When LiZr2Pt3As3 (Imm2) is calculated with r2SCAN+rVV10, the density is 9.78 g/cm³, the cohesive energy is 5.52 eV/atom and the states at Fermi level is 0.002 per eV per atom.
We ran r2SCAN+D4 on orthorhombic AgGe2As3 (Cmc2_1) and found that its density is 5.60 g/cm³.
When cubic PaRh3Be (Pm-3m) is calculated with r²SCAN, the density is 12.11 g/cm³, the cohesive energy is 6.06 eV/atom and the states at Fermi level is 0.168 per eV per atom.
We ran r²SCAN on anti-ReO3-type sodium nitride and found that its density is 1.32 g/cm³, its cohesive energy is 1.81 eV/atom and its states at Fermi level is 0.106 per eV per atom.